{"formula": "underdense amorphous InGaZnO4 of density 4.75 g/cm³", "case": "O atom (bonded to 3 In and 1 Ga at 1.92 to 2.41 Å), defect-free, quenched sample 5", "xc": "LAK on r2SCAN geometries", "remark": "such values missed their lab check; a learned potential made the glass", "¹⁷O QCC (C_Q) [MHz]": -2.76}